Compound	Symmetry	System	Functional	Remark	Result	experiment
CoNi₃Si₈	I4/mmm	-	rev-vdW-DF2	doubtful: it includes the strain energy of another functional's geometry	energy difference ΔE with respect to the P4/mmm ordered configuration -4.405 meV per atom	-
Cs₄SnS₄	P4̄3m	(001) plane strained biaxially by +1.2%	PBEsol	-	low-frequency dielectric constant 9	-
WTiS4	Imma	at 20 GPa	GFN1-xTB (tight binding)	-	volume 14 Å3/atom	-
PtPdSi2	P21/m	-	PBE	doubtful: it includes the strain energy of another functional's geometry	formation energy -0.6 eV atom⁻¹	-
ZnAl₂P₂I₂	C2	-	PBE	-	volume 28 Å3/atom	-
Cu₇Ni	Fm3̄m	-	EAM (force field)	-	frequency of the lowest Γ-point optical mode (negative values denote imaginary frequencies) 105.3 cm^-1	-
Se	P3₁21	-	PBE+D3(BJ)	-	unit cell dimension a 4.059 Å; lattice parameter c 5.130 Å; volumetric mass density 5.375 g/cm^3; avg. NN distance rNN 2.442 Å; min. NN distance for Se 2.442 Å	a = 4.366, c = 4.959 Å (hexagonal (hP3)), density 4810 kg/m³, or 4.81 g/cm³ (grey)
Mo₄Te₃	R3̄m	-	optB88-vdW	doubtful: it includes the strain energy of another functional's geometry	formation energy 0.5 eV atom⁻¹	-
GeGaSbTe4	-	sheet	PBE	-	avg. NN distance rNN 2.889 Å; vertical height h between the lowest and highest atoms 10.79 Å; unit cell dimension a 4.179 Å; average Ga-site bond length (6 nearest neighbors) 2.909 Å	-
InAlO₃	R3m	(112̄0) plane strained biaxially by -3%, remaining dimensions unchanged	PBEsol	-	frequency of the lowest Γ-point optical mode (negative values denote imaginary frequencies) 187.4 cm^-1; mean clamped-ion dielectric constant 3.873; directionally averaged long-wavelength refractive index 1.968	-
ZrGeSi₂O₈	P3m1	-	PBE0	-	theoretical energy band gap 6.6 eV	-
Ni₃Sn	Fm3̄m	-	r2SCAN	-	formation energy -0.1 eV atom⁻¹	Ni3Sn (LT, P63/mmc): formation enthalpy -93.8 kJ/mol (298 K)